Ge(111), with one H on each top Ge atom, after adsorbing 1.6 H per nm², 1.25 nm² cell by r2SCAN+rVV10 (remark: a rebuilt layer, which a real surface needn't reach) -> mean Bader charge of added H bonded to 1 Ge -0.33 e, mean H-Ge bond length for added H bonded to 1 Ge 1.545 angstrom
reaction H2* + Cl* → HCl* + H* on Si-terminated tetragonal MoSi2(112) precovered with 8.1 Cl per nm², 1.24 nm² cell by optB88-vdW//rev-vdW-DF2 (remark: the same calculation in rev-vdW-DF2 missed its lab check on clean surfaces' barriers; the surface itself rearranges; the layer rearranges into a lower form than its reference; the layer has a lower arrangement that the search missed; may include a further rebuilding of the surface) -> E_act vs. separately adsorbed reactants 1.32 eV, reverse barrier referenced to the products adsorbed separately 1.34 eV
Si(111) with a full monolayer of H in on-top sites, band of the C-C stretch of CH3 bonded to C (mixed with the rock of CH3 bonded to C; the higher in wavenumber of 2 such; 3 modes per cell) at the reacting site after the step Si-H* + Hf(NEtMe)4 → Si-Hf(NEtMe)3* + HNEtMe, 1.2 nm² cell by DFT (PBEsol) (remark: not checked against measurements; the product may have lower forms; rough, from few k-points) -> infrared intensity per cell, sum of the two in-plane polarizations 5.5 km/mol
platinum (Fm-3m), one argon atom captured by a single vacancy, vacancies in equilibrium, under 1 bar of Ar, if no compound forms by RPBE on rescaled r2SCAN geometries (remark: not checked against measurements; run without spin, though r2SCAN would give the crystal moments) -> log10 of the argon solubility (atoms per host atom) at 100 °C -87.6, log10 of the argon solubility (atoms per host atom) at 400 °C -51.6, log10 of the argon solubility (atoms per host atom) at 800 °C -34.9
PtSe2 monolayer on a polar single-layer CuBiP2Se6 substrate, √3×√3 on 1×1 cells, rotated by 30°, the polar layer strained to fit, the polar layer's dipole away from PtSe2, which lies on its side without the Cu by r2SCAN+rVV10 (remark: not checked against measurements) -> binding energy between the layers 17.95 meV/Å², distance from the top atomic plane of the lower layer to the bottom atomic plane of the upper layer 3.190 angstrom, electrostatic potential jump across the slab, top minus bottom vacuum -0.405 V, areal density of electrons transferred from the polar layer to PtSe2 3.03 ×10¹² cm⁻²
quartz-type germanium(IV) oxide, complex of a H interstitial defect and a H interstitial defect, charge +1, spin 1/2, about C1 symmetry, nucleus: O with 2 Ge at 1.75 to 1.79 Å, 1.79 Å from the atom with the most spin by DD-PBE0 on HSE06 geometries (remark: this charge is never the stable one) -> ¹⁷O A_iso -64.5 MHz, ¹⁷O dipolar hyperfine coupling T (A∥ = a_iso + 2T) -33.5 MHz, eQV_zz/h at the ¹⁷O nucleus 6.40 MHz, integrated spin magnetization in the atom's Voronoi volume 0.187 electrons
zinc-blende ZnSe, complex of a Zn vacancy and Al on the Zn site, charge -1, atom: Se with 1 Al at 2.35 Å and 2 Zn at 2.44 Å, 2.4 Å from the defect by HSE06 ΔSCF on r2SCAN geometries (remark: such values missed their lab check, which had only other elements) -> Se 3d core-level shift (CLS) referenced to the ideal bulk crystal -0.56 eV
reaction Sc(N(CH3)2)3* → Sc(CH3NCH2)(N(CH3)2)2* + H* on Al/Sc-terminated Al3Sc(111) precovered with 10.3 H per nm², 2.03 nm² cell by optB88-vdW//rev-vdW-DF2 (remark: the same calculation in rev-vdW-DF2 missed its lab check on clean surfaces' barriers; the surface itself rearranges) -> activation energy (Ea) relative to the adsorbed reactant state 1.12 eV
amorphous In-Zn oxide (In:Zn = 1:5), O atom (bonded to 1 In and 3 Zn; 2.80 Å from the defect) at an O vacancy (charge +2; the missing O was bonded to 3 In and 1 Zn; nearest metals In at 2.3 Å, In at 2.4 Å, In at 2.7 Å, Zn at 2.8 Å and Zn at 3.2 Å) by LAK on r2SCAN geometries (remark: such values missed their lab check; a learned potential made the glass) -> ¹⁷O quadrupole coupling constant (C_Q) 4.43 MHz
monoclinic zirconium(IV) oxide, Sc on the Zr site, charge +1, spin 1, about C1 symmetry, nucleus: O with 3 Zr at 2.04 to 2.23 Å, 2.65 Å from the atom with the most spin by HSE06 hybrid DFT (remark: a lower, rearranged state exists) -> l = 1 component of the spin population in the atom's PAW sphere 0.067 electrons
wolfram (Im-3m), W-site Mg at an edge dislocation with b ∥ ⟨100⟩, Burgers vector ⟨100⟩, line along ⟨011⟩, glide plane (011), one defect per 8.9 Å of line by DFT (PBEsol) -> Mg nearest-neighbour distance in bulk 2.77 angstrom, Löwdin atomic charge on Mg (bulk) 1.20 e
a free-standing (001) film of 6 cation layers cut from polar orthorhombic (Pca21) HfO2, polar axis c, 1×2 cell, with 2 × (OH⁻ added on the positive face and H⁺ added on the negative face), doped with 1 Ca for Hf and 1 O vacancy per 52 Å² cell, dopants in the middle layers by r2SCAN on r2SCAN+rVV10 geometries (remark: not checked against measurements; includes a lasting rearrangement of the host; includes a rearrangement of a face) -> solution energy per Ca from rock-salt (B1) CaO, precipitating monoclinic HfO2 -0.171 eV per Ca